When the reaction SiH4* + Cl* → SiH3* + HCl* on Ir(111) precovered with 7.8 Cl per nm² (1.03 nm² cell) is calculated with harmonic transition-state theory on r²SCAN+rVV10//rev-vdW-DF2 (remark: the same calculation in rev-vdW-DF2 missed its lab check on clean surfaces' barriers; a pose with a barely broken bond is lower; an adsorbed state may be short-lived; only a state on top of the layer, and a chemisorbed one may have been missed; it may split as it lands; the search may have missed a lower arrangement of the layer; only an estimate, as no saddle converged), the log10 of the forward rate constant in s⁻¹ (200 °C, per site at unit coverages) is 13.0, the log10 of the forward rate constant in s⁻¹ (300 °C, per site at unit coverages) is 13.1 and the log10 of the forward rate constant in s⁻¹ (400 °C, per site at unit coverages) is 13.1.
When the surface reaction CH3CH2I* → C2H5* + I* over Ru(0001) at a chd coverage of 1.9 per nm² (1.59 nm² cell, chd: 1,3-cyclohexadiene) is calculated with harmonic transition-state theory on rev-vdW-DF2 (remark: this method missed its lab check on clean surfaces' barriers; further bonds break past the saddle), the log10 of the forward rate constant in s⁻¹ (200 °C) is 12.0, the log10 of the forward rate constant in s⁻¹ (300 °C) is 12.1, the log10 of the forward rate constant in s⁻¹ (400 °C) is 12.2 and the log10 of the backward rate constant in s⁻¹ (300 °C, per site at unit coverages) is -0.9.
We ran harmonic transition-state theory on rev-vdW-DF2 on the reaction Rh(MeCp)(chd)* → Rh(cyclo[C(CH2)CHCHCHCH])(chd)* + H* on Rh(211) precovered with 11.2 H per nm² (1.78 nm² cell, chd: 1,3-cyclohexadiene) (remark: this method missed its lab check on clean surfaces' barriers; an adsorbate's ring lies on the surface, and has nearly left its metal; the saddle has no imaginary mode on a rigid slab; may be too fast, as any rise to the separated fragments isn't counted) and found that its log10 of the forward rate constant in s⁻¹ (200 °C) is 5.7, its log10 of the forward rate constant in s⁻¹ (300 °C) is 6.9 and its log10 of the forward rate constant in s⁻¹ (400 °C) is 7.7.
We ran harmonic transition-state theory on RPBE//rev-vdW-DF2 on the splitting of surface-bound SiH4 into adsorbed SiH3 and one hydrogen adatom on the silicon-terminated (112) face of tetragonal WSi2 precovered with 18.5 tungsten atoms per square nanometer (1.24 nm² surface supercell) (remark: an adsorbed state may be short-lived; it may split as it lands; the surface itself rearranges; the layer rearranges into a higher form than its reference, and a lower one may exist; the layer is metastable; only an estimate, as no saddle converged) and found that its log10 of the forward rate constant in s⁻¹ (200 °C) is 7.9, its log10 of the forward rate constant in s⁻¹ (300 °C) is 8.8 and its log10 of the forward rate constant in s⁻¹ (400 °C) is 9.4.
When AlCl3(ads) → AlCl2(ads) + Cl(ads) on Al-terminated Ni2Al3(10-11) is calculated with harmonic transition-state theory on RPBE//rev-vdW-DF2, the log10 of the forward rate constant in s⁻¹ (200 °C) is 8.2, the log10 of the forward rate constant in s⁻¹ (300 °C) is 9.1, the log10 of the forward rate constant in s⁻¹ (400 °C) is 9.7, the log10 of the backward rate constant in s⁻¹ (300 °C, per site at unit coverages) is 8.5 and the log10 of the reaction probability per collision from the gas (300 °C) is 0.0.
We ran harmonic transition-state theory on rev-vdW-DF2 on the reaction CH3OH* → CH3* + OH* on Si/Ti-terminated Ti5Si3(0001) (remark: this method missed its lab check on barriers; the program warned about an electronic state) and found that its log10 of the forward rate constant in s⁻¹ (200 °C) is 6.8, its log10 of the forward rate constant in s⁻¹ (300 °C) is 7.9, its log10 of the forward rate constant in s⁻¹ (400 °C) is 8.7, its log10 of the backward rate constant in s⁻¹ (300 °C, per site at unit coverages) is -20.0 and its log10 of the reaction probability per collision from the gas (300 °C) is -0.1.
We ran harmonic transition-state theory on r²SCAN+rVV10//rev-vdW-DF2 on the reaction Ru(Me-amd)2(CO)2* → Ru(Me-amd)2(CO)* + CO* on Al-terminated RuAl(100) precovered with 1.9 Me-amd per nm² (1.61 nm² cell, Me-amd: N,N'-dimethylacetamidinate) (remark: the same calculation in rev-vdW-DF2 missed its lab check on clean surfaces' barriers; DFT didn't follow the whole path; may be too fast, as any rise to the separated fragments isn't counted) and found that its log10 of the forward rate constant in s⁻¹ (200 °C) is 6.4, its log10 of the forward rate constant in s⁻¹ (300 °C) is 7.6 and its log10 of the forward rate constant in s⁻¹ (400 °C) is 8.5.
When the reaction AlCl3* + NiCl2* → AlCl4* + NiCl* on the Al-terminated NiAl(100) surface is calculated with harmonic transition-state theory on optB88-vdW//rev-vdW-DF2 (remark: the same calculation in rev-vdW-DF2 missed its lab check on barriers; close to its periodic image, so may depend on the cell's size), the log10 of the forward rate constant in s⁻¹ (200 °C, per site at unit coverages) is 4.4, the log10 of the forward rate constant in s⁻¹ (300 °C, per site at unit coverages) is 5.9, the log10 of the forward rate constant in s⁻¹ (400 °C, per site at unit coverages) is 6.9 and the log10 of the backward rate constant in s⁻¹ (300 °C, per site at unit coverages) is 8.1.
When the reaction Al(EtCp)I* → Al(EtCp)* + I* on Al/Ir-terminated IrAl(110) is calculated with harmonic transition-state theory on optB88-vdW//rev-vdW-DF2 (remark: the same calculation in rev-vdW-DF2 missed its lab check on barriers; an adsorbate's ring lies on the surface, and has nearly left its metal; the barrier may be far too high, as the path may not begin at the reactant's lowest pose; no saddle, as the path falls straight to the products), the log10 of the forward rate constant in s⁻¹ (200 °C) is 10.1, the log10 of the forward rate constant in s⁻¹ (300 °C) is 10.8 and the log10 of the forward rate constant in s⁻¹ (400 °C) is 11.3.
We ran harmonic transition-state theory on rev-vdW-DF2 on the reaction cyclo[CH(SiCl2)CHCHCHCH]* → cyclo[CH(SiCl)CHCHCHCH]* + Cl* on Si/Ti-terminated C54-TiSi2(131) (axes a < b < c) (remark: this method missed its lab check on barriers; the saddle has no imaginary mode on a rigid slab; the barrier may be too low, as DFT didn't follow the whole path) and found that its log10 of the forward rate constant in s⁻¹ (200 °C) is 11.6, its log10 of the forward rate constant in s⁻¹ (300 °C) is 11.8, its log10 of the forward rate constant in s⁻¹ (400 °C) is 12.0 and its log10 of the backward rate constant in s⁻¹ (300 °C, per site at unit coverages) is 6.9.
We ran harmonic transition-state theory on RPBE//rev-vdW-DF2 on the reaction Cu(P(CH3)3)(acac)* → Cu(P(CH3)3)* + acac* on Al-terminated θ-CuAl2(001) precovered with 2.7 CH3CH(CH2)CH3 per nm² (1.83 nm² cell, acac: acetylacetonate) (remark: the surface itself rearranges; a bond is so stretched that an adsorbate may be little more than its pieces; the layer rearranges into a higher form than its reference, and a lower one may exist; an adsorbed state may be short-lived; it may split as it lands; the search may have missed a lower arrangement of the layer; no saddle, as the path falls straight to the products; may be too fast, as any rise to the separated fragments isn't counted) and found that its log10 of the forward rate constant in s⁻¹ (200 °C) is 12.9, its log10 of the forward rate constant in s⁻¹ (300 °C) is 12.8 and its log10 of the forward rate constant in s⁻¹ (400 °C) is 12.8.
We ran harmonic transition-state theory on rev-vdW-DF2 on CH2CN* dissociation into CH2* and CN* on the Hf/N-terminated HfN(100) surface (remark: this method missed its lab check on barriers) and found that its log10 of the forward rate constant in s⁻¹ (200 °C) is -3.4, its log10 of the forward rate constant in s⁻¹ (300 °C) is -0.6, its log10 of the forward rate constant in s⁻¹ (400 °C) is 1.4 and its log10 of the backward rate constant in s⁻¹ (300 °C, per site at unit coverages) is 5.4.
We ran harmonic transition-state theory on optB88-vdW//rev-vdW-DF2 on the reaction Co(CO)3(NO)* → Co(CO)3* + NO* on Si-terminated CoSi2(111) whose surface already holds 3.6 CO per nm² (1.12 nm² surface supercell) (remark: the same calculation in rev-vdW-DF2 missed its lab check on clean surfaces' barriers; the path may rise further; only an estimate, as no saddle converged; may be too fast, as any rise to the separated fragments isn't counted) and found that its log10 of the forward rate constant in s⁻¹ (200 °C) is 3.9, its log10 of the forward rate constant in s⁻¹ (300 °C) is 5.4 and its log10 of the forward rate constant in s⁻¹ (400 °C) is 6.5.
We ran harmonic transition-state theory on optB88-vdW//rev-vdW-DF2 on HCHO* → CH2* + O* on Mo(110) precovered with 8.9 Cl/nm² (1.12 nm² surface supercell) (remark: the same calculation in rev-vdW-DF2 missed its lab check on clean surfaces' barriers; the layer rearranges into a higher form than its reference, and a lower one may exist) and found that its log10 of the forward rate constant in s⁻¹ (200 °C) is 7.8, its log10 of the forward rate constant in s⁻¹ (300 °C) is 8.8, its log10 of the forward rate constant in s⁻¹ (400 °C) is 9.4 and its log10 of the backward rate constant in s⁻¹ (300 °C, per site at unit coverages) is -3.2.
We ran harmonic transition-state theory on r²SCAN+rVV10//rev-vdW-DF2 on the reaction Ni(iPr-dad)2* → Ni(CH3CH(CH3)NCHCHNC(CH3)CH3)(iPr-dad)* + H* on Ni/Si-terminated NiSi(111) precovered with 7.8 Ni per nm² (1.54 nm² cell, iPr-dad: 1,4-diisopropyl-1,4-diazabutadiene) (remark: the same calculation in rev-vdW-DF2 missed its lab check on clean surfaces' barriers; the barrier may be too high, as the path starts above the reactants' lowest state; may be too fast, as any rise to the separated fragments isn't counted) and found that its log10 of the forward rate constant in s⁻¹ (200 °C) is 2.1, its log10 of the forward rate constant in s⁻¹ (300 °C) is 4.1, its log10 of the forward rate constant in s⁻¹ (400 °C) is 5.5 and its log10 of the reaction probability per collision from the gas (300 °C) is 0.0.
When Mo(NH3)Cl5*-to-Mo(HCl)(NH2)Cl4* conversion on Mo/N-terminated beta-Mo2N(001) is calculated with harmonic transition-state theory on optB88-vdW//rev-vdW-DF2 (remark: the same calculation in rev-vdW-DF2 missed its lab check on barriers; only an estimate, as no saddle converged), the log10 of the forward rate constant in s⁻¹ (200 °C) is -1.1, the log10 of the forward rate constant in s⁻¹ (300 °C) is 1.5, the log10 of the forward rate constant in s⁻¹ (400 °C) is 3.3 and the log10 of the backward rate constant in s⁻¹ (300 °C) is 13.1.
We ran harmonic transition-state theory on rev-vdW-DF2 on CH3C(C)CH2(ads) → CH2C(C)CH2(ads) + H(ads) on Al-terminated D023-ZrAl3(110) (remark: this method missed its lab check on barriers) and found that its log10 of the forward rate constant in s⁻¹ (200 °C) is 2.6, its log10 of the forward rate constant in s⁻¹ (300 °C) is 4.4, its log10 of the forward rate constant in s⁻¹ (400 °C) is 5.7 and its log10 of the backward rate constant in s⁻¹ (300 °C, per site at unit coverages) is 3.6.